Ge₂As₂Te₅ (P-3m1), neutral V_As, 36-atom cell, from the pure elements by rev-vdW-DF2 (remark: doubtful) -> E_form 0.51 eV
B1 hafnium(IV) carbide, (001) surface plane, 13.8 Å film by SevenNet-l3i5 (machine-learned potential) -> surface energy per unit area 1.95 J m⁻² [experiment: HfC (phase not stated): mean surface energy 1.825 J/m² (1773 K, multiphase equilibrium)]
MnP₂GeSe₆ (C2) by PBE -> hole effective mass m_h* harmonically averaged over directions 0.689 m_0, maximum site-projected spin moment 4.090 Bohr magnetons
Sn₂CuAgNi₄ (P4/mmm) by SevenNet-l3i5 (machine-learned potential) (remark: doubtful: it relaxed to a cell whose proportions differ from the given one's by over 8%) -> compression modulus 139 GPa